Calculated properties

| Crystal | System | Theory | Remark | Result |
|---|---|---|---|---|
| α-cristobalite SiO2(101) with 4.9 single Si-OH groups per nm² | reaction O-Ni(iPr-amd)* + H2S → O-Ni(SH)* + HiPr-amd (co-reactant's ligand exchange; following O-H* + Ni(iPr-amd)2 → O-Ni(iPr-amd)* + HiPr-amd; the grafted Ni is bonded to one O and one OH of the surface; iPr-amd = N,N'-diisopropylacetamidinato), 1.63 nm² surface cell | ωB97M-V//r²SCAN+rVV10 | r2SCAN+rVV10 missed its lab check on barriers; a lower path may exist; a spin crossing wasn't calculated; the reference surface isn't in its lowest form; the reference surface relaxed to a lower form | ΔE‡ (from the adsorbed state) 0.92 eV; transition state energy with respect to the isolated reactants 0.56 eV; Ea,rev (from adsorbed products) 1.23 eV; overall barrier height, largest energy difference between any state and a later, higher one, counting desorption 1.09 eV |
| (100) germanium with a 2×1 dimer reconstruction and every dimer atom singly H-terminated | etch step (*Ge)2(*GeH)Ge• + NF3(g) → (*Ge)2(*GeH)GeF + NF2(g) (the dangling bond taking F from NF3), 1.28 nm² surface cell | HSE06-D3(BJ)//r²SCAN+rVV10 | this method missed its lab check on barriers; semilocal DFT tends to lower or remove radicals' barriers | barrier height ΔE‡ above the adsorbed pre-reaction complex 0.33 eV; barrier height relative to the separated reactants 0.20 eV; Ea,rev (from adsorbed products) 2.60 eV; overall activation barrier including desorption (largest uphill energy difference from any state to a later one) 0.33 eV |
| otherwise H-passivated Si(110) surface | reaction SiH3Cl(g) → SiH2Cl* + H* (dissociative adsorption) at two top atoms that face each other across a trough (bare Si and bare Si), 1.25 nm² surface cell | rev-vdW-DF2//r²SCAN+rVV10 | r2SCAN+rVV10 missed its lab check on barriers | ΔE‡ (from the adsorbed state) 0.07 eV; transition state energy with respect to the isolated reactants -0.18 eV; reverse barrier height Eb,rev 2.23 eV; max(Ej − Ei) over all states i and later states j of the reaction path 0.07 eV |
| (0001) surface of β-Si3N4 covered with NH2 (6.0 nm⁻²) and NH (6.0 nm⁻²) | reaction N-ZrCl(NH2)2* + NH3 → N-Zr(NH2)3* + HCl (co-reactant's ligand exchange; following N-H* + ZrCl4 → N-ZrCl3* + HCl and then N-ZrCl3* + NH3 → N-ZrCl2(NH2)* + HCl and then N-ZrCl2(NH2)* + NH3 → N-ZrCl(NH2)2* + HCl; the grafted Zr is bonded to one N and three NH2 of the surface), 1.50 nm² supercell | r²SCAN+rVV10 | this method missed its lab check on barriers | intrinsic activation energy (adsorbed state to transition state) 0.76 eV; ETS relative to the separated reactants 0.27 eV; reverse activation barrier from an intermediate 0.74 eV; largest energy rise from any state to any later state along the reaction coordinate, including product desorption 2.20 eV |